DFT results

We ran DFT (PBEsol) on stannite Cu2CdSnSe4 (I-42m) and found that its shear modulus is 22 GPa and its Young's modulus is 58 GPa. We ran r2SCAN+rVV10 on ordered MgTe0.8Se0.2 (P3m1, no. 156) and found that its shear modulus is 13 GPa and its Young's modulus is 36 GPa. We ran DFT (r2SCAN) on Co2ZrY2 (Immm, no. 71) and found that its shear modulus is 33 GPa and its Young's modulus is 86 GPa. When double perovskite TaErSr2O6 is calculated with DFT (r2SCAN), the shear modulus is 84 GPa and the Young's modulus is 214 GPa. We ran DFT (r2SCAN) on Ti4SnN3 (P63/mmc) and found that its shear modulus is 125 GPa and its Young's modulus is 313 GPa. We ran r2SCAN+rVV10 on InRh2La2 (P4/mbm, no. 127) and found that its shear modulus is 27 GPa and its Young's modulus is 74 GPa. When TiSi29N40 (Pm, no. 6) is calculated with DFT (r2SCAN), the shear modulus is 124 GPa and the Young's modulus is 320 GPa. When NiU (I213, no. 199) is calculated with DFT (r2SCAN), the shear modulus is 73 GPa and the Young's modulus is 192 GPa.